DFT results

C<sub>24</sub>Ca<sub>11</sub>Zr (P-1, No. 2) was studied in r2SCAN, where its bulk modulus K equals 61 GPa.